Simulation summary

| Formula | System | Theory | Remark | Calculated mean energy of the second-lowest Se p level in the gap (above the valence band edge) [eV] | Calculated bottom of the second-lowest Se p level in the gap (above the valence band edge) [eV] | Calculated top of the second-lowest Se p level in the gap (above the valence band edge) [eV] | Filling of the second-lowest Se p level in the gap [%] | Share on Se of the second-lowest Se p level in the gap [%] |
|---|---|---|---|---|---|---|---|---|
| rhombohedral InGaZnO4 (R3m) with Se substituting for 6.25% of the O (3.1×10²¹ dopants per cm³) | crystal with Ga and Zn in separate layers, periodic array of neutral dopants, site beside 1 Ga and 3 Zn, at the undoped r2SCAN lattice, site symmetry 3m, no spin-orbit coupling | HSE06 on r²SCAN geometries | not checked against measurements; another form is close in energy, and other methods may prefer it; the valence band edge is ill-defined | 0.880 | 0.830 | 0.990 | 100 | 38 |
| Se-doped SnO2 (P42/mnm, 2.08% of O sites substituted, 1.1×10²¹ cm⁻³) | periodic array of neutral dopants, at the undoped r2SCAN lattice, site symmetry m, no spin-orbit coupling | TASK on r²SCAN geometries | not checked against measurements; another form is close in energy, and other methods may prefer it | 0.710 | 0.690 | 0.740 | 100 | 45 |